Simulation summary

At the SevenNet-0 (machine-learned potential) level, ordered RhSi0.5Ge0.5 (space group Pmc21) (1/1 SL) shows a formation energy from the elements of -0.69 eV atom⁻¹.
According to GGA-PBEsol, ordered Sn0.25Si0.75 (space group Pmn21) has a formation energy from the elements of 0.10 eV atom⁻¹.
At the GGA-PBE level, MoTiSeS (space group P3m1) shows a formation energy from the elements of -0.70 eV atom⁻¹.
At the PET-OMAD-S (machine-learned potential) level, Hg2SSe (space group P3m1) shows a formation energy from the elements of -0.19 eV atom⁻¹.
At the PET-OMat-S (machine-learned potential) level, Ni2Fe (space group P-6m2) shows a formation energy from the elements of 0.00 eV atom⁻¹.
At the LDA level, NbMoSe4 (space group P-6m2) (remark: doubtful: it includes the strain energy of another functional's geometry) shows a formation energy from the elements of -0.80 eV atom⁻¹.
At the PBE+D3(BJ) level, SnInAg2 (space group P2/m) (1/1 SL) shows a formation energy from the elements of 0.02 eV atom⁻¹.
According to optB88-vdW, Ba2AgAuBi2 (space group P-3m1) (2 + 2 superlattice) has a formation energy from the elements of -0.79 eV atom⁻¹.
At the GGA-PBE level, IrNiY (space group Imma) (1/1 SL) (remark: doubtful: it includes the strain energy of another functional's geometry) shows a formation energy from the elements of -0.63 eV atom⁻¹.
At the SevenNet-l3i5 (machine-learned potential) level, ordered PbTe0.25S0.25Se0.5 (space group P4mm) (1/1 SL) shows a formation energy from the elements of -0.50 eV atom⁻¹.
At the SevenNet-l3i5 (machine-learned potential) level, ZrHfN (space group P-421m) (2/2 SL) shows a formation energy from the elements of -1.26 eV atom⁻¹.
At the PBE+D3 level, ordered Al0.5In0.5GaNAs (space group Pmm2) (1/1 SL) (remark: doubtful: it includes the strain energy of another functional's geometry) shows a formation energy from the elements of -0.16 eV atom⁻¹.
At the GGA-PBEsol level, TaNbSi2C4 (space group P3m1) (1 + 1 superlattice) shows a formation energy from the elements of 0.13 eV atom⁻¹.
At the r²SCAN+D3(BJ) level, Ga3PAsSb (space group P3m1) (remark: doubtful: it includes the strain energy of another functional's geometry) shows a formation energy from the elements of -0.33 eV atom⁻¹.
At the TPSS level, ZrTiCr2N4 (space group P4/mmm) (1 + 1 superlattice) (remark: doubtful: it includes the strain energy of another functional's geometry) shows a formation energy from the elements of -1.12 eV atom⁻¹.
According to PET-OMat-S (machine-learned potential), CsSnClI2 (space group P4/mmm) has a formation energy from the elements of -1.25 eV atom⁻¹.
At the optB88-vdW level, NbYBe2SiGe (space group P-3m1) (2/2 SL) (remark: doubtful: it includes the strain energy of another functional's geometry) shows a formation energy from the elements of -0.49 eV atom⁻¹.
At the r²SCAN level, In2Al4As4BiP (space group P3m1) (2/2 SL) shows a formation energy from the elements of -0.41 eV atom⁻¹.
At the rev-vdW-DF2 level, a sheet of FeI2 shows a formation energy from the elements of -0.29 eV atom⁻¹.
According to rev-vdW-DF2, ordered HfSTe0.5Se0.5 (space group P2/m) (2/2 SL) has a formation energy from the elements of -1.39 eV atom⁻¹.
According to LDA, VWSeSTe2 (space group P3m1) (1/1 SL) has a formation energy from the elements of -0.50 eV atom⁻¹.
According to GGA-PBEsol, In3AsSb2 (space group P3m1) has a formation energy from the elements of -0.10 eV atom⁻¹.
According to r²SCAN, Al3PAs2 (space group Imm2) has a formation energy from the elements of -0.67 eV atom⁻¹.
According to GGA-PBE, Fe2SeTe (space group P-6m2) has a formation energy from the elements of 0.01 eV atom⁻¹.
According to GGA-PBE, LuScPBi (space group P2/m) (1/1 SL) has a formation energy from the elements of -1.11 eV atom⁻¹.
At the r²SCAN level, a sheet of tantalum(IV) sulfide (remark: doubtful: it includes the strain energy of another functional's geometry) shows a formation energy from the elements of -1.18 eV atom⁻¹.
According to r²SCAN, SnZrS3Te (space group P2) (2/2 SL) has a formation energy from the elements of -0.80 eV atom⁻¹.
According to SevenNet-0 (machine-learned potential), ordered MgS0.5Te0.25Se0.25 (space group R3m) (1/1 SL) has a formation energy from the elements of -1.21 eV atom⁻¹.
According to r²SCAN, RuBiO3 (space group R3c) (remark: doubtful: it includes the strain energy of another functional's geometry) has a formation energy from the elements of -1.09 eV atom⁻¹.
At the PET-OMAD-S (machine-learned potential) level, ordered GaP0.5As0.5 (space group Cm) shows a formation energy from the elements of -0.35 eV atom⁻¹.
At the GGA-PBE level, YCaCsTe3 (space group Cmcm) shows a formation energy from the elements of -1.35 eV atom⁻¹.
At the GGA-PBEsol level, In4P2SbAs (space group P-4m2) (1 + 1 superlattice) shows a formation energy from the elements of -0.14 eV atom⁻¹.